Computed values

At the r²SCAN+rVV10 level, the reaction HCl(g) → Cl(surface) + 1/2 H2(g) on bare Rh(100) following chlorine adsorption, 10.5 × 10¹⁴ cm⁻² Cl added (simulation cell with a 1.15 nm² cross-section parallel to the surface) (remark: this method missed its lab check; its electronic state is in doubt; r2SCAN+rVV10's magnetism here may be an artefact) shows a mean reaction energy (from zero up to this coverage) of -1.08 eV.

According to RPBE//r²SCAN+rVV10, the reaction O(surface) + 2 HF(g) → 2 F(surface) + H2O(g) on initially bare rutile GeO2(110), after replacing 0.9 O per nm² by 2 F each (1.07 nm² cell) (remark: not checked against measurements; sensitive to the slab's thickness) has a mean reaction energy (from zero up to this coverage) of -1.01 eV.

According to rev-vdW-DF2//r²SCAN+rVV10, the reaction O(g) → O(surface) on 4H-SiC(000-1) with one H per top C atom, after an uptake of 24.4 O nm⁻² (simulation cell with a 0.98 nm² cross-section parallel to the surface) (remark: r2SCAN+rVV10 missed its lab check on metals; a rebuilt layer, which a real surface needn't reach; on the hexagonally stacked one of this polytype's two terraces) has a mean reaction energy (from zero up to this coverage) of -6.12 eV.

According to RPBE//r²SCAN+rVV10, the reaction NH2(surface) + 1/2 Br2(g) → Br(surface) + 1/2 N2(g) + H2(g) on NH2/H-terminated AlN(10-10) (NH2 on every top Al, H on every top N) with 6.5 NH2 nm⁻² exchanged for Br (simulation cell with a 0.93 nm² cross-section parallel to the surface) (remark: not checked against measurements) has a mean reaction energy (from zero up to this coverage) of -0.19 eV.